First-principles data

At the PBEsol level, the (100) surface of HgSe (Pmn21) (15.8 Å film) shows a specific surface energy of -0.04 J/m². At the optPBE-vdW level, MgHf$_4$Zn$_5$(1 1 0) (No. 123) (slab thickness = 9.1 Å) (remark: doubtful: it includes the strain energy of another functional's geometry) shows a specific surface energy of 1.51 J/m². At the PBEsol level, the (101) surface of Au2Sn (I4/mmm) (6.8 Å film) shows a specific surface energy of 0.55 J/m². At the SevenNet-l3i5 (machine-learned potential) level, Sc$_4$PdIn$_3$(1 1 0) (No. 123) (slab thickness = 11.6 Å) shows a specific surface energy of 0.75 J/m². According to r²SCAN+D4, LaBiO$_2$Se(0 1 0) (No. 11) (slab thickness = 8.1 Å) has a specific surface energy of 0.70 J/m². According to HSE06, the (100) surface of Li2HgHF6 (C2/m) (11.2 Å film) (remark: doubtful: it includes the strain energy of another functional's geometry) has a specific surface energy of 0.14 J/m². According to PET-OMat-S (machine-learned potential), Mg$_2$Au$_3$Bi(1 1 0) (No. 123) (slab thickness = 9.4 Å) has a specific surface energy of 0.60 J/m². According to LDA, chalcopyrite BeGeN$_2$(1 1 0) (slab thickness = 4.4 Å) (remark: doubtful: it includes the strain energy of another functional's geometry) has a specific surface energy of 2.80 J/m². According to HSE06, MgRuIn$_2$(1 1 0) (No. 63) (slab thickness = 9.7 Å) (remark: doubtful: it includes the strain energy of another functional's geometry) has a specific surface energy of 1.32 J/m². At the EAM (force field) level, Fe$_2$Pt$_2$Ni$_5$(1 0 0) (No. 12) (slab thickness = 12.0 Å) shows a specific surface energy of 2.44 J/m². According to r²SCAN+SOC, the (11-20) surface of Na2CdSTe (P3m1) (11.4 Å film) (remark: doubtful: it includes the strain energy of another functional's geometry) has a specific surface energy of 0.39 J/m². At the CHGNet 0.3.0 (machine-learned potential) level, the (101) surface of Cr5Rh (P4/mmm) (10.8 Å film) shows a specific surface energy of 2.31 J/m². According to PBEsol, FePtPdNi(1 0 0) (No. 119) (slab thickness = 5.7 Å) has a specific surface energy of 2.34 J/m². According to r2SCAN, MnPt$_2$Zn$_8$(0 1 0) (No. 71) (slab thickness = 7.0 Å) (remark: not the ground state) has a specific surface energy of 0.91 J/m². According to WC, the (110) surface of Cu2AlTeSe2 (Cmc21) (11.9 Å film) (remark: doubtful: it includes the strain energy of another functional's geometry) has a specific surface energy of 0.43 J/m². According to r²SCAN+SOC, the (110) surface of RuCuAl2 (Fm-3m) (4.2 Å film) (remark: doubtful: it includes the strain energy of another functional's geometry) has a specific surface energy of 1.68 J/m². At the r2SCAN level, WSi$_3$C$_4$(0 1 0) (No. 8) (slab thickness = 7.7 Å) shows a specific surface energy of 2.17 J/m². According to HSE06, the (110) surface of Ti4CoPd (P4/mmm) (8.5 Å film) (remark: doubtful: it includes the strain energy of another functional's geometry) has a specific surface energy of 1.98 J/m². According to HSE06, MgPdAu$_6$(1 1 0) (No. 69) (slab thickness = 7.0 Å) (remark: doubtful: it includes the strain energy of another functional's geometry) has a specific surface energy of 0.91 J/m². According to PET-OMat-S (machine-learned potential), Hf$_2$Ta$_2$CN$_3$(11$\bar{2}$0) (No. 164) (slab thickness = 4.6 Å) has a specific surface energy of 2.34 J/m². According to MACE-MPA-0 (machine-learned potential), MoZnInF$_6$(11$\bar{2}$0) (No. 149) (slab thickness = 8.2 Å) has a specific surface energy of 0.50 J/m². At the optPBE-vdW level, RbZnP(11$\bar{2}$0) (No. 194) (slab thickness = 4.1 Å) (remark: doubtful: it includes the strain energy of another functional's geometry) shows a specific surface energy of 0.45 J/m². According to MACE-MPA-0 (machine-learned potential), the (100) surface of LaZn3Si (I4mm) (6.2 Å film) has a specific surface energy of 1.06 J/m². According to HSE06, Mg$_4$In$_3$Ga(1 1 0) (No. 123) (slab thickness = 4.5 Å) (remark: doubtful: it includes the strain energy of another functional's geometry) has a specific surface energy of 0.64 J/m². At the HSE12s level, AgInSn(11$\bar{2}$0) (No. 160) (slab thickness = 5.0 Å) (remark: doubtful: it includes the strain energy of another functional's geometry) shows a specific surface energy of 0.41 J/m². At the r2SCAN level, ZrNi$_4$P$_2$(0 0 1) (No. 136) (slab thickness = 5.3 Å) shows a specific surface energy of 2.14 J/m². At the PBEsol level, BaSrIn(1 1 0) (No. 216) (slab thickness = 5.8 Å) shows a specific surface energy of 0.43 J/m². According to HSE06, the (101) surface of Sc3PdGa2 (P4/mmm) (12.6 Å film) (remark: doubtful: it includes the strain energy of another functional's geometry) has a specific surface energy of 1.56 J/m². At the PBEsol level, IrIn$_3$(1 0 0) (No. 62) (slab thickness = 7.5 Å) shows a specific surface energy of 1.17 J/m². At the BLYP level, TaAu$_2$Cu(1 1 0) (No. 123) (slab thickness = 6.2 Å) (remark: doubtful: it includes the strain energy of another functional's geometry) shows a specific surface energy of 1.21 J/m². At the r2SCAN level, the (110) surface of FeCo2Ni (P4mm) (5.2 Å film) (remark: doubtful: it includes the strain energy of another functional's geometry) shows a specific surface energy of 2.48 J/m². According to N12, the (11-20) surface of Sc2CS (P63/mmc) (8.5 Å film) (remark: doubtful: it includes the strain energy of another functional's geometry) has a specific surface energy of 1.67 J/m².